formula  space group  case  functional  result  measured
AuAg7  Pmm2  -  GGA-PBEsol  a-axis length 2.846 Å; cell parameter along the b axis 4.713 Å; c 9.956 Å  -
HfTiV2O8  Pm  chlorine substituting for oxygen (site 6 of 8), 6.25% Cl doping  GGA-PBEsol  a-axis length 5.908 Å; cell parameter along the b axis 3.728 Å; c 9.205 Å; average nearest-neighbor distance at the 2-coordinate dopant site 2.341 Å; volume change per atom 1.861 %  -
zinc-blende HgSe  F-43m  -  GGA-PBE  a-axis length 6.260 Å; mass per unit volume 7.568 g/cm3; average nearest-neighbor distance ⟨dNN⟩ 2.711 Å; mean separation ⟨d⟩ between selenium and its 4 closest neighbors 2.711 Å  a = 6.085 Å (tiemannite, synthetic, X-ray diffraction), density = 8.25 g/cm³ (300 K)
MgScGaO4  R3m  -  GGA-PBE  a-axis length 3.333 Å; c 25.33 Å; mass per unit volume 4.149 g/cm3; average nearest-neighbor distance ⟨dNN⟩ 1.991 Å; shortest interatomic distance 1.925 Å  -
FePd4  R-3m  chromium substituting for iron, 25% Cr doping  GGA-PBE  a-axis length 2.773 Å; c 33.44 Å; average nearest-neighbor distance at the 12-coordinate dopant site 2.696 Å  -
ordered Ta0.5Nb0.5P  Imm2  -  GGA-PBEsol  a-axis length 3.307 Å; cell parameter along the b axis 3.320 Å; c 11.30 Å  -
WTaS4  P-6m2  bromine substituting for sulfur (next to 3 Ta), substitution level 1/16  rev-vdW-DF2  a-axis length 3.249 Å; c 12.41 Å; average nearest-neighbor distance at the 3-coordinate dopant site 2.670 Å; volume change per atom 1.409 %  -
3R-MoSe2  R3m  Cl substituting for Se (site 1 of 2), under -0.75% of biaxial strain in the (0001) plane, 4.17% Cl  PBE+D3(BJ)  a-axis length 3.259 Å; c 19.06 Å; average nearest-neighbor distance at the 3-coordinate dopant site 2.471 Å; volume change per atom -0.106 %  -
D022 TaAl3  -  zinc substituting for aluminum (site 1 of 2), 3.7% Zn doping  GGA-PBEsol  a-axis length 3.827 Å; c 8.510 Å; average nearest-neighbor distance at the 12-coordinate dopant site 2.803 Å; volume change per atom -0.091 %  -
GeSb2STe3  R3m  -  rev-vdW-DF2  a-axis length 4.184 Å; c 40.40 Å; mass per unit volume 5.947 g/cm3; average nearest-neighbor distance ⟨dNN⟩ 2.917 Å; average interlayer distance d 13.46 Å  -
TaW2Si6  C2/m  scandium substituting for tantalum, substitution level 1/5  r2SCAN meta-GGA  a-axis length 8.557 Å; cell parameter along the b axis 3.231 Å; c 9.733 Å; average nearest-neighbor distance at the 10-coordinate dopant site 2.697 Å; volume change per atom 0.701 %  -
GeSe2  -  antimony substituting for germanium in a sheet, substitution level 1/12  GGA-PBE  a-axis length 3.653 Å; vertical height h between the lowest and highest atoms 3.106 Å; average nearest-neighbor distance at the 6-coordinate dopant site 2.710 Å; areal strain based on area per atom 1.421 %  -